DFT results

Within r2SCAN, monoclinic Cu$_2$In$_2$SSe$_3$ (space group C2) is found to have a nearest neighbours (Cu–S) of 2.27 Å, a nearest neighbours (Cu–Se) of 2.43 Å and a nearest neighbours (In–S) of 2.52 Å.
Within r2SCAN, LiSrTa2O6(OH) (space group Ama2) is found to have a largest electrons' part of the Pockels coefficient of 1.17 pm/V.
monoclinic FeLaMgO$_6$Sn (space group Pc) was studied in r2SCAN+U and HSE06, where its elastic constant (C11) equals 290 GPa, its elastic constant (C12) equals 129 GPa, its elastic constant (C13) equals 116 GPa, its elastic constant (C22) equals 302 GPa, its elastic constant (C23) equals 114 GPa and its elastic constant (C33) equals 256 GPa.
SnVO(PO4) (space group P-1) was studied in r2SCAN+U and HSE06, where its highest polar longitudinal frequency equals 1151 cm-1.
Within r2SCAN, orthorhombic N$_8$Si$_5$Sr$_2$ (space group Pmn2$_1$) is found to have an isochoric specific heat at 298 K of 0.533 J/(g K).
Within r2SCAN+U, triclinic CrF$_6$Ti (space group P$\bar{1}$) is found to have a rms displacement at 298 K (F, a) of 0.107 Å, a rms displacement at 298 K (F, b) of 0.107 Å and a rms displacement at 298 K (F, c) of 0.106 Å.
Within r2SCAN+SOC, hole carriers in cubic hafnium pyrophosphate (space group Pa$\bar{3}$) (remark: The holes are so heavy that they may hop rather than move in bands, which the calculation assumes) is found to have a Seebeck coefficient at 600 K (doping 1e+18 per cm³) of 821 μV/K, a Seebeck coefficient at 600 K (doping 1e+19 per cm³) of 622 μV/K, a Seebeck coefficient at 600 K (doping 1e+20 per cm³) of 424 μV/K and a Seebeck coefficient at 600 K (doping 1e+21 per cm³) of 224 μV/K.
Within r2SCAN+SOC, orthorhombic cobalt sulfarsenide (space group Pmn2$_1$) (remark: The undoped crystal's own electrons and holes change the coefficient by 10 μV/K or more up to 10¹⁹ per cm³ at 300 K, up to 10²⁰ at 600 K and up to 10²⁰ at 900 K, and the second set's often at heavier doping and lower temperature too. Those values hang on the gap, and on giving electrons and holes the same relaxation time. r2SCAN usually makes a gap too narrow. HSE06 gives these bands a gap of 0.78 eV) is found to have a undoped conductivity over relaxation time (a, 300 K) of 0.56 ×10¹⁸ per Ω m s, a undoped conductivity over relaxation time (a, 600 K) of 3.2 ×10¹⁸ per Ω m s, a undoped conductivity over relaxation time (a, 900 K) of 7.4 ×10¹⁸ per Ω m s, a undoped conductivity over relaxation time (b, 300 K) of 0.46 ×10¹⁸ per Ω m s, a undoped conductivity over relaxation time (b, 600 K) of 2.4 ×10¹⁸ per Ω m s and a undoped conductivity over relaxation time (b, 900 K) of 5.2 ×10¹⁸ per Ω m s.
CB electrons in monoclinic Ba$_4$C$_4$F$_2$MgN$_8$ (space group P2$_1$/c) was studied in HSE06+SOC, where its Seebeck coefficient at 300 K (doping 1e+18 per cm³) equals -595 μV/K, its Seebeck coefficient at 300 K (doping 1e+19 per cm³) equals -397 μV/K, its Seebeck coefficient at 300 K (doping 1e+20 per cm³) equals -205 μV/K and its Seebeck coefficient at 300 K (doping 1e+21 per cm³) equals -61 μV/K.
Within r2SCAN, Ba 3d core-level photoemission in orthorhombic BaGeNi (space group Pnma) (reference: barium, in space group 229) is found to have a binding energy from the Fermi level of 779.90 eV, a binding energy shift of -0.60 eV, an initial state part of the shift of -0.97 eV and a screening part of the shift of 0.37 eV.
Within r2SCAN+rVV10, monoclinic As$_4$Si$_2$Sr$_3$ (space group C2/c) is found to have a mean phonon frequency (Sr) of 111 cm-1, a mean phonon frequency (Si) of 323 cm-1 and a mean phonon frequency (As) of 149 cm-1.
AgZnGaSe3 (space group Cm) (at 300 K) was studied in r2SCAN+rVV10, where its lattice thermal conductivity within one 100 nm grain (a) equals 1.0 W/(m K), its lattice thermal conductivity within one 100 nm grain (b) equals 1.8 W/(m K) and its lattice thermal conductivity within one 100 nm grain (c) equals 0.94 W/(m K).